- hafnium carbide in Fm-3m, Ni solute, element-rich limits at μi = μi(pure element) or where a vacancy formation energy reaches zero, other compounds neglected: r2SCAN (remark: this method missed its lab check) equilibrium activation energy of diffusion by C vacancies, from its most stable site (Hf-rich) 3.01 eV, equilibrium activation energy of diffusion by C vacancies, from its most stable site (C-rich) 4.46 eV